First-principles data

Crystal	Space group	System	Theory	Remark	Result
alpha-quartz SiO2	P3221	F on O's site next to interstitial H, charge 0, atom: F with 1 Si at 1.59 Å, part of the defect	PBEsol ΔSCF on r2SCAN geometries	such values missed their lab check, which had only other elements	ΔE_B(F 1s) relative to F_O (q = +1) -3.79 eV
clean AlN(000-1) 2x2, Al adatom model	-	reaction Ga(CH3)3(g) → Ga(CH3)2* + CH3* (dissociative adsorption; Ga(CH3)2 goes to the N rest atom and CH3 to the Al adatom) at an adatom and the nearest rest atom (bare Al and bare N), periodic surface cell, 1.00 nm²	rev-vdW-DF2//r2SCAN+rVV10	r2SCAN+rVV10 missed its lab check on barriers	transition-state energy relative to the adsorbed state 0.10 eV; transition-state energy relative to the separated reactants -2.39 eV; activation energy of the reverse reaction 0.80 eV
SiClN(CH3)2/MoSi2(110) (tetragonal phase, Mo/Si-terminated)	-	-	rev-vdW-DF2	this method missed its lab check	formation energy with gas-phase CH4, NH3, SiH4, HCl and H2 molecules as reference -0.88 eV
CaF2	Fm-3m	fluorite-type structure, in shear on (001) along [100], other stresses relaxed	r2SCAN	-	min. phonon freq. (21% shear strain, small-supercell q-points, excl. Γ acoustic modes, imaginary if < 0) -0.53 THz
Ru (0001), bare	-	reaction [C2H2N3]H* + Ru(EtCp)2 → [C2H2N3]Ru(EtCp)* + EtCpH (Ru(EtCp)2 = bis(ethylcyclopentadienyl)ruthenium) at a full inhibitor layer of 1,2,4-triazole (bound by triazole → C2H3N3*; 3.8 per nm²), A = 1.57 nm², P = 10 Pa	transition-state theory on r2SCAN+rVV10	not checked against measurements; with estimated vibrations	log10 of the pre-exponential factor for the reaction from the adsorbed state in s⁻¹ at 250 °C 12.8; lg(k/s⁻¹) for the reaction starting from the adsorbed state, 250 °C -10.2
bare NiAl(110)	-	O atom (bonded to 2 O) of intact adsorbed O3, coverage 1.08 per nm²	PBEsol ΔSCF on r2SCAN+rVV10 geometries	not checked against measurements; at best metastable, as a reacted form is lower	core-level O 1s binding-energy shift (relative to O bonded to 2 O in gaseous O3, after adding the adsorbate-free surface's work function) -10.34 eV
a-InGaZnO4 obtained at a quenching rate of 3 K ps⁻¹	-	O atom (bonded to 2 In and 2 Ga; 3.10 Å from the defect) at an O vacancy (charge +2; the missing O was bonded to 3 In; nearest metals In at 2.3 Å, In at 2.6 Å, In at 2.7 Å, Ga at 2.8 Å and Ga at 3.1 Å)	HSE06 on r2SCAN geometries	such values missed their lab check; a learned potential made the glass	¹⁷O QCC (C_Q) -2.04 MHz
polar orthorhombic (Pca21) Hf0.5Zr0.5O2 with Sc on 12.5% of the cation sites and Nb on 12.5% of the cation sites	-	fully relaxed Hf12Zr12Sc4Nb4O64 supercell, one special quasi-random structure	r2SCAN+rVV10	-	volume/cation 33.05 Å³; avg. polar displacement of anions vs. ideal fluorite lattice sites 0.287 Å
an O vacancy holding two H in amorphous In-Ga-Zn oxide (In:Ga:Zn = 2:1:2)	-	mean over sites	HISS + transition-state theory with r2SCAN prefactors	a learned potential made the glass; not checked against measurements	log10 rate constant (s⁻¹) at 100 °C for M–H → M′–H transfer over the lowest barrier, q = 0 4.5; log10 rate constant (s⁻¹) at 250 °C for M–H → M′–H transfer over the lowest barrier, q = 0 7.0; log10 rate constant (s⁻¹) at 400 °C for M–H → M′–H transfer over the lowest barrier, q = 0 8.3
CH3C(N)NC(CH2)CH2(ads) on Cu(111)	-	-	optB88-vdW//rev-vdW-DF2	the same calculation in rev-vdW-DF2 missed its lab check	formation energy E_f with respect to gaseous CH4, NH3 and H2 6.39 eV
gaseous Ti(OEt)3⁻	-	singlet, anion of: triethoxotitanium	ωB97X-D3(BJ)	-	zero-point vibrational energy 5.677 eV
W at the Mo/TaN coincidence phase boundary, (110) plane of Mo against the Ta-terminated (0001) plane of WC-type TaN	-	one impurity atom per 1.05 nm², near-coincidence match of 15:14 surface cells, in-plane rotation 0.4°, misfit accommodated by straining TaN 1.4% and -0.7%	PBEsol	the same calculation in r2SCAN missed its lab check; an idealized interface, with no sites tried inside the TaN	Rice-Wang change in cleavage work per impurity atom (negative when embrittling), impurity left on the Mo side of the cleaved interface 0.02 eV